DFT results

- outward diffusion of F at the Ru/Si-terminated CsCl-type RuSi(110) surface, 1.4 F atoms/nm², from its most stable site up to 2.15 Å deep to that on the surface: BEEF-vdW on rescaled rev-vdW-DF2 geometries (remark: not checked against measurements; the shallow and deep sites lie at nearly one depth; a host atom moved far off its site; metastable, as a structure with a displaced host atom lies lower; the saddle leads to a state with a displaced host atom) overall energy barrier without zero-point correction 0.04 eV
- inward diffusion of S at the Si-terminated C49-TiSi2(021) surface, axes a < c < b, 1.2 S atoms/nm², from its most stable site up to 2.37 Å deep to that 2.37 to 4.73 Å deep: r2SCAN+rVV10 on rescaled rev-vdW-DF2 geometries (remark: not checked against measurements; the real surface would probably be partly covered by its own adatoms; a host atom moved far off its site; metastable, as a structure with a displaced host atom lies over 1 eV lower) overall energy barrier without zero-point correction 3.14 eV
- alpha-AlF₃ (01-12) slab with one surplus AlF₃ formula unit on the surface, ligand transfer F* + Zn(acac)2 → acac* + ZnF(acac), which hands acac to the added Al atom (originally bonded to 5 F), 1.92 nm² cell: RPBE//r2SCAN+rVV10 (remark: r2SCAN+rVV10 missed its lab check on barriers; a higher saddle may lie on the way; a lower path may exist; a more strongly bound state lies off this path; the barrier may be largely the molecule's release from another site; the product has a lower form; the saddle covers only part of the step) E_a,overall (largest rise from any state to a later one, incl. desorption) 0.98 eV
- H diffusing outward at the Al-terminated γ-phase TiAl(110) surface, indices of the four-atom cell, the most weakly bound atom of an adsorbed layer of 10.2 H atoms/nm² (7 per cell), with the others left on the surface, from its most stable site up to 2.15 Å deep to that on the surface: BEEF-vdW on rescaled rev-vdW-DF2 geometries (remark: not checked against measurements) overall energy barrier without zero-point correction 0.75 eV
- amorphous SiO₂ with an OH coverage of 4.1 nm⁻², etch step (*O)2SiF2 + HF(g) + NH3(g) → (*O)SiF3 + *OH + NH3(g) (HF breaking the Si-O back bond, with NH3 as the proton's relay; once the site has reacted with 1 HF), at a site where one Si atom starts bonded to F at 1.57, F at 1.57, O at 1.61, O at 1.61 Å, 1.45 nm² cell: rev-vdW-DF2//r2SCAN+rVV10 (remark: r2SCAN+rVV10 missed its lab check on barriers; a better way to the gas may need less; one patch of a glass that a learned potential made; one site of one small amorphous model; the surface is metastable, as it has a lower form) E_a,overall (largest rise from any state to a later one, incl. desorption) 1.29 eV
- outward diffusion of H at the ferromagnetic Co(0001) surface, the most weakly bound atom of an adsorbed layer of 14.7 H atoms/nm² (7 per cell), with the others left on the surface, from its most stable site 2.15 to 4.3 Å deep to that up to 2.15 Å deep: r2SCAN+rVV10 on rescaled rev-vdW-DF2 geometries (remark: not checked against measurements) overall energy barrier without zero-point correction 0.73 eV
- inward diffusion of B at the Si/Ti-terminated Ti5Si3(0001) surface, 2.1 B atoms/nm², from its most stable site up to 2.15 Å deep to that 2.15 to 4.3 Å deep: BEEF-vdW on rescaled rev-vdW-DF2 geometries (remark: not checked against measurements) overall energy barrier without zero-point correction 3.43 eV
- in-diffusion of O at Mo/Si-terminated tetragonal MoSi₂(110), 1.9 O atoms/nm², from its most stable site up to 2.15 Å deep to that 2.15 to 4.3 Å deep: r2SCAN+rVV10 on rescaled rev-vdW-DF2 geometries (remark: not checked against measurements; a host atom moved far off its site) overall energy barrier without zero-point correction 2.57 eV
- F migration at Ti(0001) (toward the bulk), 1.9 F atoms/nm², from its most stable site on the surface to that up to 2.15 Å deep: RPBE on rescaled rev-vdW-DF2 geometries (remark: not checked against measurements; magnetic, but relaxed without spin) overall energy barrier without zero-point correction 2.90 eV
- β-Si3N4(0001) with 6.0 NH2 and 6.0 NH per nm², etch step (*N)2(*NH)Si(NH2) + HF(g) + H2O(g) → (*N)2SiF(NH2)···*NH2 + H2O(g) (HF adding across the Si-N back bond (to *NH), with H2O as the proton's relay), 1.50 nm² cell: ωB97M-V//r2SCAN+rVV10 (remark: r2SCAN+rVV10 missed its lab check on barriers; a better way to the gas may need less; a lower path may exist) E_a,overall (largest rise from any state to a later one, incl. desorption) 2.00 eV
- amorphous Al2O3 with 7.2 F per nm², etch step *AlF2 + *O + HF(g) + H2O(g) → *AlF2-F + *O-H + H2O(g), where F is shared with Al (HF splitting its H-F bond over AlF2 and O, with H2O as the proton's relay), at a site with one Al that starts bonded to F at 1.65, F at 1.72, O at 1.79 and O at 1.82 Å, 1.11 nm² cell: HSE06-D3(BJ)//r2SCAN+rVV10 (remark: not checked against measurements; a better way to the gas may need less; a higher saddle may lie on the way; one patch of a glass that a learned potential made; one site of one small amorphous model; other bonds change too; the barrier may be largely the molecule's release from another site; the molecule first splits at other atoms; the saddle covers only a later part of the step; the surface is metastable, as it has a lower form) effective activation energy E_a,eff (largest rise from any state to any subsequent state, desorption included) 1.56 eV
- outward O diffusion at Ru(10-11), the most weakly bound atom of an adsorbed layer of 10.6 O atoms/nm² (7 per cell), with the others left on the surface, from its most stable site 2.15 to 4.3 Å deep to that up to 2.15 Å deep: RPBE on rescaled rev-vdW-DF2 geometries (remark: not checked against measurements) overall energy barrier without zero-point correction 1.42 eV
- Cl/Si(100)-(2×1) with Cl-Si-Si-Cl dimers, etch step (*O)2(*SiCl)SiCl → the surface without it + SiCl2(g) (SiCl2 leaving, with its neighbour's Cl; O inserted in two of its back bonds), 1.18 nm² cell: HSE06-D3(BJ)//r2SCAN+rVV10 (remark: r2SCAN+rVV10 missed its lab check on barriers; a spin crossing wasn't calculated; for the first to leave a perfect terrace; other bonds change too; the products lie above the transition state; the saddle covers only part of the step) effective activation energy E_a,eff (largest rise from any state to any subsequent state, desorption included) 3.89 eV
- GaN(0001) with θ(OH) = 0.75 and θ(H₂O) = 0.25 per top-layer Ga atom, reaction O-H* + Ti(NMe2)4 → O-Ti(NMe2)3* + HNMe2 (first ligand exchange), 1.05 nm² cell: ωB97M-V//r2SCAN+rVV10 (remark: r2SCAN+rVV10 missed its lab check on barriers; a higher saddle may lie on the way; includes a rearrangement after desorption; other bonds change too; the polar slab has an unscreened field; the saddle covers only a later part of the step; the saddle may be that of another motion) E_a,overall incl. desorption (largest energy increase from any state to a later one) 0.06 eV
- N migration at W(100) (toward the bulk), 1.2 N atoms/nm², from its most stable site up to 2.15 Å deep to that 2.15 to 4.3 Å deep: rev-vdW-DF2 (remark: this method missed its lab check) overall energy barrier without zero-point correction 1.40 eV, barrier zero-point correction ΔZPE -0.02 eV, preexponential factor A at 300 °C 6.6e+12 s⁻¹
- outward diffusion of H at the Mo(111) surface, 1.9 H atoms/nm², from its most stable site 2.15 to 4.3 Å deep to that up to 2.15 Å deep: rev-vdW-DF2 (remark: this method missed its lab check) overall energy barrier without zero-point correction 0.25 eV, barrier zero-point correction ΔZPE -0.04 eV, preexponential factor A at 300 °C 1.1e+13 s⁻¹